Computed values

formula; symmetry; theory; remark; SnTe–SnSe mixing energy (Fm-3m endmembers as reference) [meV per atom]
ordered SnTe0.5Se0.5; P4/mmm, tetragonal; PET-OMAD-S (machine-learned potential); doubtful: the cell and its end members may not have kept one structure; 34.12